Simulation summary

Within HSE06, the (110) surface of CoNiZnGe [F-43m] (6.0 Å film) is found to have a largest local magnetic moment (spin contribution) of 1.801 μ_B.

I substituting for Te (site 3 of 4) in Hg2Zn3SeTe4 [Cm] (1 in 12) was studied in PBEsol, where its substitution energy E_sub equals 0.58 eV.

CaMg3B16 [Pm] was studied in PBEsol (remark: doubtful: the gap is so narrow that the bands may be inverted), where its directionally averaged hole effective mass (harmonic mean) equals 0.506 m₀.

Sn3GeSi9C [Cm] was studied in LDA (remark: doubtful: it includes the strain energy of another functional's geometry), where its mixing energy relative to Ge4Si9C and Sn4Si9C in the Cm structure equals 7.798 meV/atom.

Within HSE06, AgIn5 [P4/mmm] is found to have a N(E) within ~0.4 eV of E_F of 0.394 states/eV per atom.

TiVW [P4/nmm] was studied in HSE06, where its N(E) within ~0.2 eV of E_F equals 1.064 states/eV per atom.

Within PBEsol, the (11-20) facet of YScAu2Ge2 [P3m1] (4.4 Å film) is found to have a N(E) within ~0.2 eV of E_F of 0.445 states/eV per atom.

Within r2SCAN+rVV10, the (010) facet of honeycomb layered Na3SbCo2O6 (9.1 Å film) is found to have a largest local magnetic moment (spin contribution) of 2.634 μ_B.

Within revTPSS, Ga substituting for B in RuB2 [Pmmn] (6.25% Ga) is found to have a N(E) within ~0.4 eV of E_F of 0.261 states/eV per atom.

ZrCuSn [P31m] was studied in r2SCAN, where its N(E) within ~0.4 eV of E_F equals 0.426 states/eV per atom.

Within r2SCAN, the Sr(Ba)^× defect (next to 4 Ba and 4 Sr) in Ba5Sr4 [I4/mmm] (27-atom cell, Ba-rich) is found to have a formation enthalpy of -0.02 eV.

Within PET-OMat-S (machine-learned potential), Ti4Cu5Ag [Cmmm] is found to have a compression modulus of 123 GPa.

edgarite (Nb3FeS6) was studied in r2SCAN (remark: doubtful: the cells may be in different spin or electronic states, so their differences needn't come from the stated change), where its N(E) within ~0.4 eV of E_F equals 0.424 states/eV per atom, its spin polarisation of the electronic states near the Fermi level equals -45.46 % and its largest local magnetic moment (spin contribution) equals 3.434 μ_B. In the lab, it shows an ordered moment of 3.8 μB (for Fe, 4.2 K).

Within r2SCAN+rVV10, KFeMo2O8 [P-3m1] is found to have a largest local magnetic moment (spin contribution) of 4.068 μ_B.

Within r2SCAN+SOC, the (100) facet of VPtGa [I4mm] (9.7 Å film) is found to have a vacuum work function of 4.33 eV.

The (010) surface of Ca2CrNbO6 [P21/c] (5.5 Å film) was studied in r2SCAN+rVV10 (remark: not the ground state; doubtful: it includes the strain energy of another functional's geometry), where its surface energy per unit area equals 1.59 J m⁻².

Within HSE06, CsRbMgFeH6 [P3m1] is found to have a crystal density of 3.199 g/cm^3, a mean nearest-neighbour distance of 1.949 Å, a lattice parameter a of 6.173 Å, a c-axis lattice parameter of 4.791 Å, an average distance d_avg from Rb to the 9 nearest atoms of 3.037 Å and an average distance d_avg from Cs to the 9 nearest atoms of 3.107 Å.

A neutral Te vacancy (site 2 of 3) in Mg2Zn3S2Te3 [Cm] (30-atom cell) was studied in BEEF-vdW, where its theoretical largest energy gap near the Fermi level equals 0.531 eV and its theoretical E_LUMO − E_HOMO equals 0.531 eV.

Within AM05, Ag5Al [Cmmm] is found to have a N(E) within ~0.4 eV of E_F of 0.298 states/eV per atom.

Within TM, the (111) facet of TaH2 [Fm-3m] (15.6 Å film) is found to have a surface energy per unit area of 1.31 J m⁻².

The (110) facet of Mg3Au2In [Pmc2_1] (11.9 Å film) was studied in TM, where its vacuum work function equals 3.88 eV.

Within BEEF-vdW, the (100) facet of NbW2Mo4 [Fmmm] (7.9 Å film) is found to have a vacuum work function of 4.31 eV.

Ti2Si [I4/mcm] was studied in PBEsol+DMFT, where its largest lasting magnetic moment of any d shell in the paramagnetic regime equals 0.089 μ_B, its maximum equal-time d-shell moment equals 1.645 μ_B and its quasiparticle mass enhancement factor m*/m_b equals 1.171.

Within LDA, the (010) facet of PtAu4Ag [Cmc2_1] (14.8 Å film) is found to have a vacuum work function of 5.45 eV.

Within PBEsol, the V(Co)^× defect in Fe2CoPt5Ni2 [P2/m] (40-atom cell) is found to have a N(E) within ~0.4 eV of E_F of 1.127 states/eV per atom, a spin polarisation of the electronic states near the Fermi level of -38.88 %, a net spin magnetic moment per cell of 42.01 μ_B and a largest local magnetic moment (spin contribution) of 2.970 μ_B.

Within PBEsol, the (110) facet of Ti4FeZn [P4/mmm] (10.4 Å film) is found to have a surface energy per unit area of 2.17 J m⁻².

The (11-20) facet of BaCa2Mg2In2 [R-3m] (5.1 Å film) was studied in AM05, where its vacuum work function equals 2.19 eV.

The (110) facet of AgAt [F-43m] (7.0 Å film) was studied in r2SCAN, where its ionization energy equals 5.56 eV.

The (11-20) facet of Ta2VO6 [P-31m] (10.3 Å film) was studied in HSE06, where its conduction band minimum below the vacuum level equals 3.83 eV.

Within HSE06, the Bi(Te) defect in SrTeO3 [P2_1/c] (1 in 8) is found to have a lattice parameter a of 6.840 Å, a cell parameter along the b axis of 7.234 Å, a c-axis lattice parameter of 8.681 Å, a mean dopant-site bond length (CN = 3) of 2.021 Å and a relative variation of the volume per atom of 0.374 %.

The (010) facet of NbMo4 [Fmmm] (9.0 Å film) was studied in PBEsol, where its theoretical E_g equals 0.00 eV.

Within PBEsol, a slab cut parallel to the (11-20) plane of Ni2Ga2Al (about 8 Å thick (on the ordered crystal's own axes), with In for the outermost Al) is found to have a N(E) within ~0.2 eV of E_F of 0.437 states/eV per atom.